harmonic transition-state theory on optB88-vdW//rev-vdW-DF2 predicts that the reaction Ru(tmm)(CO)2* → Ru(CO)2* + tmm* on Ru(0001) precovered with 9.8 O per nm² (1.02 nm² cell, tmm: trimethylenemethane) (remark: the same calculation in rev-vdW-DF2 missed its lab check on clean surfaces' barriers; the layer rearranges into a higher form than its reference, and a lower one may exist; the barrier may be too low, as DFT didn't follow the whole path; DFT didn't follow the whole path) has a log10(kf/s⁻¹) at 200 °C of -23.7, a log10(kf/s⁻¹) at 300 °C of -17.5, a log10(kf/s⁻¹) at 400 °C of -13.1 and a log₁₀(k_−1/s⁻¹), reverse step, per site with θ = 1 for each reacting adsorbate, T = 300 °C of -22.4. r2SCAN ΔSCF on r2SCAN+rVV10 geometries predicts that an F atom (in C5HF6O2; bonded to C; one of 6 alike) of reacted hexafluoroacetylacetone (enol) (split into C5HF6O2 (on Si) and H (on O)) on dried amorphous SiO2 surface with strained, exposed Si and a free OH density of 1.4 nm⁻² (surface coverage 0.69 nm⁻²) (remark: not checked against measurements; one small patch, and a learned potential made the glass; the surface is metastable, as it has a lower form; other products may be lower) has a F 1s binding energy shift relative to F bonded to C in gas-phase hexafluoroacetylacetone (1.34 Å from its heavy neighbor) of -0.84 eV, an initial-state part of the F 1s shift (relative to F bonded to C in gaseous Hhfac, 1.34 Å from its heavy neighbour) of -0.21 eV and a final-state (screening) part of the F 1s shift (relative to F bonded to C in gaseous Hhfac, 1.34 Å from its heavy neighbour) of -0.63 eV. r2SCAN+rVV10 predicts that bis(acetylacetonato)dioxomolybdenum adsorbed on a full inhibitor layer of aniline (bound by aniline → C6H6N* + ½ H2; 2.0 per nm²), less one molecule per cell, on W(110) (clean surface) (surface cell area 1.48 nm²) has a shortest adsorbate–surface Mo–W distance (Mo of the adsorbate, W of the surface) of 2.57 Å, a shortest adsorbate–surface O–W distance (O of the adsorbate, W of the surface) of 1.93 Å, a precursor Mo height above the top non-hydrogen atom of the undisturbed layer of -0.2 Å and a net Bader charge of the adsorbed molecule of -2.75 e. B2GP-PLYP-D3(BJ)//ωB97X-D3(BJ) predicts that the gas-phase dissociative ionization e⁻ + 1-C4H8 → CH2CHCH2CH2⁺ (rearranged) + H + 2 e⁻ (parent molecule: 1-butene) (remark: this method's mean absolute error is over its lab check's limit) has a 0 K thermochemical threshold energy of 10.78 eV. RPBE//r2SCAN+rVV10 predicts that initially bare m-HfO2(-111) after substitution of 0.8 O/nm² by 2 F per O removed (1.31 nm² supercell) has a ΔE_vac vs. the unmodified surface (referenced to the potential deep in the slab) of 0.06 eV. hybrid DFT (HSE06) predicts that O on N's site in a stack of amorphous Ta2O5 between TiN(001) electrodes with 5.2 more O per nm² (4.3 Å inside the electrode from interface 1, at a site bonded to 6 Ti, 8.6×10¹³ per cm²) (remark: one site in one model) has an atoms-in-molecules (AIM) net charge on the oxygen atom of -1.50 e. DFT (r2SCAN) gives an O atom (bonded to 1 In, 1 Ga and 2 Zn; 3.90 Å from the defect) at interstitial H (charge -1; as H on metal; nearest metals Zn at 1.8 Å, In at 2.0 Å, In at 2.4 Å, Ga at 2.7 Å and Ga at 2.7 Å) in amorphous InGaZnO4 (cooled at 3 K/ps) (remark: not checked against measurements; a learned potential made the glass; usually not the lowest form at this charge; without the cell's charged background, about 0.2 eV higher per unit of positive charge; with the core hole its sign may differ) an O 1s binding energy shift without final-state effects, relative to the O average in the defect-free film of 0.23 eV and an O 1s binding energy shift without final-state effects, relative to the same atom in the absence of the defect of -0.15 eV. a collision-limit estimate on ωB97M(2)//PBE0-D3(BJ) with Lindemann falloff gives the gas-phase reaction SiH3OCH(CH3)2 → SiH3OCHCH3 + CH3 (remark: not checked against measurements) a log10(k_max / s⁻¹) at 300 °C in 100 Pa N2, with k_max an upper bound on the rate constant of -14.3. r2SCAN+rVV10 gives Co5 cluster on Mo(110) (most stable structure located, not reacted with the substrate) (remark: this method missed its lab check; its magnetic state differs between methods) a binding energy per atom relative to isolated adatoms (positive = bound) of 0.30 eV, an energy required to detach a single atom from the cluster onto the bare surface as an isolated adatom of 0.39 eV, an Eb/n relative to isolated gas-phase atoms (positive = bound) of 4.53 eV and an energy to split into supported clusters of 3 and 2 atoms of 0.66 eV. DFT (r2SCAN) predicts that Er on Ga's site in wurtzite GaN [P63mc] has a r_min(Er–N), charge state q = 0 of 2.15 Å and an Er off-site displacement, q = 0 of 0.03 Å. DFT (r2SCAN) gives an interstitially incorporated O2 molecule in amorphous-phase In2O3 (sites beside voids, averaged) (remark: a learned potential made the glass; not checked against measurements, and a related check on crystals missed) an effective electron–electron correlation energy U of 0.17 eV. r2SCAN+rVV10 gives SiH3Cl adsorbed on the clean, buckled-dimer Ge(100)-p(2×2) surface (associative (non-dissociative) adsorption at 0.78 nm⁻²) (remark: at best metastable, as a reacted form is lower in r2SCAN+rVV10) an adsorbate net charge from Bader analysis of 0.01 e and a vacuum level shift upon adsorption of -0.33 eV.